First-principles data

formula & symmetry & case & expt. & theory & remark & result \\
\hline
BaSrLaGaO$_5$ & Ima2, No. 46 & ISPIN = 1 & - & DFT-r2SCAN & - & enthalpy of formation -2.9 eV/atom \\
Tc$_6$CoGe & P-6m2, No. 187 & - & - & anisotropic Eliashberg theory in PBEsol & - & critical temperature within the anisotropic Migdal–Eliashberg formalism 7.1 K \\
Be$_5$B & P6$_3$/mmc, No. 194 & - & - & DFT-r2SCAN & - & enthalpy of formation 0.2 eV/atom \\
C3N4 & P-6m2 & - & - & r2SCAN+rVV10 & - & enthalpy of formation 0.3 eV/atom \\
1T-TiTe$_2$ & - & - & - & anisotropic Eliashberg theory in PBEsol & - & critical temperature within the anisotropic Migdal–Eliashberg formalism 0.2 K \\
ZnCl$_2$ & P3$_1$21, No. 152 & - & ZnCl2 (phase not stated): formation enthalpy -416 kJ/mol (298 K) & DFT-PBEsol & - & enthalpy of formation -1.2 eV/atom \\
AlSiTe$_3$ & P-31m, No. 162 & temperature: 300 & - & Boltzmann equation in r2SCAN+D4 & - & average κ$_L$ at 300 K (BTE, r2SCAN) 4.67 W/m·K; r2SCAN BTE phonon thermal conductivity κ$_{ph}$ in the direction of poorest heat conduction at 300 K 1.00 W/m·K; coherence fraction κ$_C$/(κ$_P$ + κ$_C$) at 300 K from r2SCAN BTE calculations 3 % \\
Ra2ZnN2 & I4/mmm & - & - & r2SCAN+rVV10 & - & enthalpy of formation -0.5 eV/atom \\
Rb$_2$Mo$_3$As$_3$ & P-6m2, No. 187 & - & - & r2SCAN+rVV10, from the Fermi surface & - & average plasma frequency 1.57 eV \\
CsCu2I3 & Cmcm & - & - & DFT-r2SCAN & - & net spin moment 0.0 μ_B/atom \\
La$_3$CuIn$_5$ & P-62m, No. 189 & - & - & DFT-PBEsol & - & V/N 26 A^3/atom \\
Ca$_3$H$_4$Br$_2$ & I4/mmm, No. 139 & - & - & r2SCAN+rVV10 & - & density 3.05 g/cm^3; E$_{compound}$ − E$_{competing}$ phases 9 meV atom⁻¹; E$_{coh}$ 3.36 eV/atom \\
TbAgSe2 & P212121 & - & - & DFT-r2SCAN & 4f levels left out & calculated band gap 1.6 eV \\
TiIrAl & P-62m & - & - & DFT-r2SCAN & - & enthalpy of formation -0.9 eV/atom \\
ZrMoTc2 & Fm-3m & - & - & DFT-r2SCAN & - & calculated band gap 0.0 eV \\
ordered NaGa0.5Al0.5SiO4 & No. 4 & - & - & DFT-r2SCAN & - & total (electronic + ionic) dielectric constant 8 \\
Zr$_5$Bi$_3$Se & P6$_3$/mcm, No. 193 & - & - & DFT-r2SCAN & - & density 9.44 g/cm^3; E$_{compound}$ − E$_{competing}$ phases 37 meV atom⁻¹; E$_{coh}$ 4.87 eV/atom; electronic density of states at the Fermi level N(E$_F$) 0.56 per eV per atom \\
AsNTeO$_7$ & P3, No. 143 & - & - & r2SCAN+D4 & - & net spin moment 0.0 μ_B/atom \\
LiSrAuSnP & P4/nmm & - & - & phonons alone in r2SCAN, at 300 K & - & electronic mean free path ℓ at T = 300 K calculated with r²SCAN 11.0 nm \\
Hg$_2$InSe$_3$I & P1, No. 1 & - & - & r2SCAN+rVV10 & - & density 6.79 g/cm^3; E$_{compound}$ − E$_{competing}$ phases 25 meV atom⁻¹; E$_{coh}$ 2.38 eV/atom \\
Pd$_2$HgCd & I4/mmm, No. 139 & - & - & DFT-r2SCAN & - & enthalpy of formation -0.4 eV/atom \\
KLiSiF$_6$ & P312, No. 149 & - & - & DFT-HSE06 & - & calculated band gap 9.8 eV \\
YRhGe & Pnma & - & - & a sum over the Fermi surface (r2SCAN on LDA's structure, without spin-orbit coupling) & - & resistivity × electron MFP, worst axis 27.0 10⁻¹⁶ Ω m²; signed spin polarisation of the current (majority +, minority −) 0.0 % \\
YBiSb2O8 & C2 & - & - & DFT-r2SCAN & - & hydrostatic piezoelectric charge coefficient 2.0 pC/N; lowest principal piezoelectric d coefficient (E ∥ polar axis) -1.4 pC/N; maximum shear piezoelectric coefficient 9.3 pC/N; max. thickness-shear k² 2.9 % \\